Computed values

| compound | symmetry | theory | result |
|---|---|---|---|
| Ni3IrO5 | Pca21 | r2SCAN+U | ΔE_f -1.09 eV/atom |
| VOSe | P2/m, No. 10 | r2SCAN+rVV10 | volume per atom 15.7 Å3/atom |
| Ga5C4 | P2_1/c, No. 14 | r2SCAN meta-GGA | computed E_g 0.00 eV |
| chalcopyrite zinc tin diphosphide | I-42d, No. 122 | AFQMC on cohesion (against r2SCAN) | ΔE_coh (AFQMC − DFT) 0.07 eV/atom |
| Mg3Ti3O8 | C2/m, No. 12 | r2SCAN+U | ΔE_f -3.16 eV/atom |
| CuFeTaO4F2 | Pna21 | r2SCAN+U | ΔE_f -2.33 eV/atom |
| Th2Pt2Cd | P4/mbm, No. 127 | r2SCAN meta-GGA | shear modulus G 38 GPa; modulus of elasticity 102 GPa |
| Li6Mn9Rh7O32 | R-3m, No. 166 | r2SCAN+U | bulk elastic modulus 125 GPa |
| LiBiS2 | R-3m, No. 166 | HSE06 hybrid DFT | computed E_g (direct) 1.99 eV |
| Fe9Co4(231) | I4/m, No. 87 | r2SCAN meta-GGA | workfunction 4.90 eV |
| SrCoMoN3 | P2_1/c, No. 14 | r2SCAN+rVV10 | volume per atom 14.8 Å3/atom |
| ScTaN2(10-10) | P6_3/mmc, No. 194 | r2SCAN meta-GGA | workfunction 3.36 eV |